Calculated properties

With HSE06 on r2SCAN geometries, we obtain for a Ga atom (bonded to 4 O; 2.42 Å from the defect) at interstitial H (charge +1; as a hydroxyl; nearest metals Ga at 2.4 Å, Zn at 2.4 Å, Zn at 2.5 Å, Zn at 2.9 Å and Zn at 3.0 Å) in a-Ga-Zn-O (cation ratio Ga:Zn = 1:2) (remark: such values missed their lab check; a learned potential made the glass; includes a lasting rearrangement of the glass) a quadrupole coupling C_Q of ⁷¹Ga of -14.9 MHz. With LAK on r2SCAN geometries, we obtain for an O atom (bonded to 2 In and 2 Zn; 3.47 Å from the defect) at an O vacancy with one H 2.7 Å away (charge -1; as H on metal; the missing O was bonded to 1 In and 3 Zn; the metals nearest to the vacant site are In at 1.4 Å, Zn at 2.2 Å, Zn at 2.4 Å, Zn at 3.0 Å and In at 3.2 Å) in amorphous InGaZnO4 (remark: such values missed their lab check; a learned potential made the glass; metals trap two of the electrons, and in HSE06 such forms are almost never as stable as charge +1; includes a lasting rearrangement of the glass) a quadrupole coupling C_Q of ¹⁷O of 3.37 MHz. Calculations on a Ga atom (bonded to 5 O; 3.31 Å from the defect) at an O vacancy with one H 3.9 Å away (charge -1; as H on metal; the missing O was bonded to 2 Ga and 2 Zn; the metals nearest to the vacant site are Ga at 1.4 Å, Ga at 1.7 Å, Ga at 2.1 Å, Ga at 3.0 Å and Ga at 3.6 Å) in a-Ga-Zn-O (cation ratio Ga:Zn = 5:1) with r²SCAN (remark: such values missed their lab check; a learned potential made the glass; metals trap two of the electrons) yield a quadrupole coupling C_Q of ⁷¹Ga of -30.8 MHz and a field-gradient asymmetry η of 0.82. Calculations on atomic O on the Pt(111) surface (the most weakly bound atom of an adsorbed layer of 14.8 O atoms/nm² (7 per cell), with the others left on the surface, most stable site) with rev-vdW-DF2 (remark: metastable, as a structure with a displaced host atom lies over 1 eV lower) yield a vibrational frequency of O in the fixed host (lowest of three modes) of 372 cm⁻¹, a vibrational frequency of O in the fixed host (middle of three modes) of 374 cm⁻¹ and a vibrational frequency of O in the fixed host (highest of three modes) of 437 cm⁻¹. Calculations on a surface Hf atom (bonded to 6 O, and to Cl of the adsorbate; 3.1 Å below the adsorbate-free surface's top heavy atom) beside intact adsorbed SnCl4 on amorphous HfO2 with 6.7 OH per nm² (coverage 0.84 per nm²) with r2SCAN ΔSCF on r2SCAN+rVV10 geometries (remark: its lab check passed, but had no case like this; one small patch, and a learned potential made the glass; its calibration, in a metal, may not carry over; less sure for a transition metal in a compound) yield a core-level Hf 4f7/2 binding energy (from the vacuum level of the adsorbate-free surface, calibrated to one measured line) of 21.10 eV. Calculations on a S atom occupying an O lattice site paired with a Zr atom occupying a Si lattice site in alpha-quartz SiO2 (charge +3, spin 1/2, about C1 symmetry, nucleus: O with 1 Si at 1.66 Å and 1 Zr at 1.88 Å, 2.92 Å from the atom with the most spin) with HSE yield a net p spin on the atom (in its PAW sphere) of 0.010 electrons. Calculations on a Ga atom (bonded to 4 O; 3.55 Å from the defect) (the higher in coupling of 2 such) at interstitial H (charge +1; as a hydroxyl; nearest metals Zn at 2.4 Å, Ga at 2.4 Å, Zn at 2.4 Å, Ga at 2.6 Å and Zn at 3.0 Å) in amorphous Ga-Zn oxide (Ga:Zn = 1:1) with HSE06 on r2SCAN geometries (remark: such values missed their lab check; a learned potential made the glass) yield a quadrupole coupling C_Q of ⁷¹Ga of 25.4 MHz. With HISS, we obtain for Ga on Hf's site next to a vacancy of O in HfZrO4 (space group Pc) (on the O site with 2 Hf + 1 Zr neighbours at a mean 2.11 Å, net spin 1 μB at charge 0 and 0 μB at charge -1) (remark: one charge is never the lowest (negative U); one vibration describes it poorly; such barriers missed their lab check, and real ones can be far lower) a classical capture barrier from the configuration-coordinate curves (electron capture at charge 0) of 0.25 eV and a Marcus capture barrier (electron capture at charge 0) of 0.07 eV. With binary-encounter-Bethe (BEB) theory on Hartree-Fock orbitals with an ωB97M-V threshold, we obtain for gaseous Ti(SiH3)(NMe2)3 (name: tris(dimethylamido)(silyl)titanium) (remark: not checked against measurements) a total electron-impact ionization cross section at 10 eV of 0.626 Å², a total electron-impact ionization cross section at 12 eV of 1.86 Å², a total electron-impact ionization cross section at 15 eV of 4.77 Å², a total electron-impact ionization cross section at 20 eV of 11.3 Å², a total electron-impact ionization cross section at 30 eV of 21.1 Å² and a total electron-impact ionization cross section at 50 eV of 29.1 Å². With r²SCAN, we obtain for substitutional Sb on the Zr site in amorphous ZrB2 (avg. over sites) (remark: a learned potential made the glass) a Bader charge of Sb of 0.10 e, a Bader volume of Sb of 20.5 Å³, a magnetic moment of Sb of 0 μB and a distance from Sb to its nearest atom of 2.39 Å. Calculations on the vapor-phase protolysis Si(CH3)3(N(CH3)2) + PH3 -> CH3N(CH3)Si(CH3)2PH2 + CH4 with transition-state theory with Eckart tunneling on ωB97M-V//ωB97X-D3(BJ) (remark: this method missed its lab check on rates) yield a log10 of the rate constant in cm³ molecule⁻¹ s⁻¹ (100 °C, high-pressure limit) of -52.1, a log10 of the rate constant in cm³ molecule⁻¹ s⁻¹ (200 °C, high-pressure limit) of -44.1, a log10 of the rate constant in cm³ molecule⁻¹ s⁻¹ (300 °C, high-pressure limit) of -38.9 and a log10 of the rate constant in cm³ molecule⁻¹ s⁻¹ (400 °C, high-pressure limit) of -35.2. With r2SCAN+rVV10, we obtain for a free-standing β-Ga2O3 (100) slab (C2/m phase) with 6 cation layers (indexed on a 12.2 × 3.0 × 5.8 Å cell, 2×1 cell, bare, doped with 1 Mg for Ga and 1 interstitial H per 35 Å² cell, dopants in the second cation layer) (remark: not checked against measurements) a mean effective coordination number of Mg of 5.8, a mean bond length of Mg of 2.069 Å, a mean Bader charge of Mg of 1.69 e, a shortest distance from Mg to H of 2.84 Å and a mean change in the bond vectors far from the dopants of 0.01 Å.